C4H4F3LiO6S [P21/c] by r2SCAN+rVV10 → elastic constant C46 -2.5 GPa
CrV2MoO6 [R3] by r2SCAN+U → energy offset ΔE to the next same-spin valence band 0.00 eV